Computed values

Task: estimate the r2SCAN result for an ordered alloy with Cr substituting for 1 of 16 Cu atoms in Cu (No. 225) (Cu15Cr (neutral, Im-3m), loaded in tension along [110] with the transverse and shear stresses relaxed).
Answer: transverse strain (along [001], at 1% tensile strain) -0.8 %, transverse strain (along [001], at 2.5% tensile strain) -2.1 %, transverse strain (along [001], at 5% tensile strain) -4.5 %, transverse strain (along [001], at 6.2% tensile strain) -5.8 %, transverse strain (along [001], at 7.5% tensile strain) -7.2 % and transverse strain (along [001], at 8.1% tensile strain) -7.9 %

Q: What does r2SCAN give for an ordered alloy with Bi substituting for 1 of 16 W atoms in W (No. 229) (charge-neutral W15Bi cell with Pm-3m symmetry, uniaxial tensile loading along [100], all other stress components relaxed to zero)?
A: The transverse strain (perpendicular to the load and to [010], at 15% tensile strain) is -4.8 %, the transverse strain (perpendicular to the load and to [010], at 17.5% tensile strain) is -5.7 % and the transverse strain (perpendicular to the load and to [010], at 20% tensile strain) is -6.8 %.

Task: estimate the r2SCAN result for Ru (No. 225) (compressed along the [110] axis, cell otherwise free to relax) (remark: past the first instability in r2SCAN).
Answer: transverse strain (perpendicular to the load and to [001], at 8% compressive strain) 0.1 %, transverse strain (perpendicular to the load and to [001], at 10% compressive strain) 0.2 %, transverse strain (perpendicular to the load and to [001], at 12% compressive strain) 0.5 %, transverse strain (perpendicular to the load and to [001], at 14% compressive strain) 1.0 %, transverse strain (perpendicular to the load and to [001], at 14.7% compressive strain) 1.3 % and transverse strain (perpendicular to the load and to [001], at 15.4% compressive strain) 1.5 %